DFT results

At the r2SCAN+rVV10 level, the reaction O-AlMeCl* + H → O-AlCl(CH2)* + H2 (hydrogen abstraction by a radical; following O-H* + AlMe2Cl → O-AlMeCl* + CH4; the grafted Al is bonded to one O and one OH of the surface) on OH-terminated α-cristobalite SiO$_2$(101) with 4.9 OH nm⁻² as single silanols (simulation cell of area 1.63 nm²) shows a theoretical HOMO–LUMO gap of the thin slab before reaction (including surface states) of 5.51 eV, a theoretical thin-slab E$_g$ at the TS including surface states of 2.35 eV and a theoretical HOMO–LUMO gap of the thin slab after reaction (including surface states, any gaseous by-product removed) of 3.15 eV. According to HSE06-D3(BJ)//r2SCAN+rVV10, the reaction SiHCl3(g) → SiCl3* + H* (dissociative adsorption) at facing atoms of two dimer rows (bare Si and bare Si) on bare Si(001)-2×1 (simulation cell of area 2.36 nm²) (remark: a bare dimer is flat rather than buckled in some state; its k-points omit Γ, so the gap may be too wide) has a theoretical HOMO–LUMO gap of the thin slab before reaction (including surface states) of 0.94 eV, an E$_{HOMO}$ − E$_{vac}$ of the slab before the reaction step of -5.49 eV, an E$_{LUMO}$ − E$_{vac}$ of the slab before reaction of -4.55 eV, a theoretical thin-slab E$_g$ at the TS including surface states of 0.69 eV and a theoretical thin-slab band gap including surface states with the products adsorbed of 0.89 eV.